Calculated properties

[r2SCAN+rVV10] AgFrS in No. 63: directional harmonic mean hole mass ⟨1/mh*⟩⁻¹ = 0.514 m_e
[r2SCAN+rVV10] AlB2GaN4 in No. 160: directional harmonic mean hole mass ⟨1/mh*⟩⁻¹ = 0.631 m_e
[DFT-PBEsol] CuLiSc2Se4 in No. 121: directional harmonic mean hole mass ⟨1/mh*⟩⁻¹ = 1.710 m_e, Hill shear modulus = 9.02 GPa, polycrystalline Young's modulus (Hill) = 25.42 GPa, second-order elastic constant C11 = 56.23 GPa, second-order elastic constant C12 = 45.48 GPa
[DFT-PBEsol] Cu2HgS4Si in No. 7: directional harmonic mean hole mass ⟨1/mh*⟩⁻¹ = 0.424 m_e, Hill shear modulus = 29.87 GPa, polycrystalline Young's modulus (Hill) = 79.95 GPa, Poisson's ratio from the Hill-averaged bulk and shear moduli = 0.338, longitudinal sound speed in the polycrystalline material = 4.781 km/s
[DFT-r2SCAN] Br5ClRb2Te in No. 79 (remark: doubtful): directional harmonic mean hole mass ⟨1/mh*⟩⁻¹ = 1.501 m_e
[r2SCAN+D3(BJ)-ATM] CuFr5O2S in No. 123 (remark: doubtful): directional harmonic mean hole mass ⟨1/mh*⟩⁻¹ = 2.277 m_e
[DFT-PBEsol] Ca2F2Se in No. 139: directional harmonic mean hole mass ⟨1/mh*⟩⁻¹ = 0.682 m_e, Hill shear modulus = 28.52 GPa, polycrystalline Young's modulus (Hill) = 74.65 GPa, second-order elastic constant C11 = 140.7 GPa, second-order elastic constant C12 = 24.78 GPa
[DFT-HSE06] AgBr5INa2Y in No. 1 (remark: doubtful): directional harmonic mean hole mass ⟨1/mh*⟩⁻¹ = 1.077 m_e
[r2SCAN+rVV10] Br4CdRb2 in No. 139 (remark: doubtful): directional harmonic mean hole mass ⟨1/mh*⟩⁻¹ = 1.087 m_e
[WC] ZnSiN2 in R-3m: directional harmonic mean hole mass ⟨1/mh*⟩⁻¹ = 0.673 m_e
[DFT-r2SCAN] CdTe3Zn2 in No. 20: directional harmonic mean hole mass ⟨1/mh*⟩⁻¹ = 0.223 m_e
[DFT (LDA)] Ag2Cu4AsPS8 in Pm: directional harmonic mean hole mass ⟨1/mh*⟩⁻¹ = 0.630 m_e